DFT results

Compound & Symmetry & Theory & E$_{form}$ [eV per atom] \\
\hline
Li$_9$WN$_5$ & #82 & DFT-r2SCAN & -0.77 \\
Ba4Pt4CdZn2In & P222 & DFT-r2SCAN & -0.68 \\
Sr$_6$NbO$_8$ & #225 & DFT-r2SCAN & -2.96 \\
Tl2Ga2Se3S & Aea2 & DFT-r2SCAN & -0.70 \\